Crystal & Theory & Remark & Result \\
\hline
R-3m Bi(0001) on Fm-3m Au(111) & r2SCAN+rVV10 & - & work of interfacial separation 1.08 J m-2; shortest nearest-neighbor distance across the interface 2.79 Å; contact potential difference Φ(Bi) − Φ(Au) -1.29 eV \\
Ag2BaS2 (0001) (P-3m1) covered by WC (11-20) (P-6m2), lattice match 2 & r2SCAN+rVV10 & this method failed a lab check: work of separation & work of interfacial separation 1.81 J m-2 \\
CdGeAs2 (101) (I-42d) covered by NaRhO2 (10-14) (R-3m) & r2SCAN+rVV10 & - & work of interfacial separation 0.981 J m-2; shortest nearest-neighbor distance across the interface 1.90 Å; interfacial dipole shift -0.812 eV \\
Ge (100) (Fd-3m) covered by MgF2 (110) (P4_2/mnm), lattice match 2 & r2SCAN+rVV10 & - & work of interfacial separation 0.585 J m-2; shortest nearest-neighbor distance across the interface 2.07 Å; interfacial dipole shift 0.115 eV \\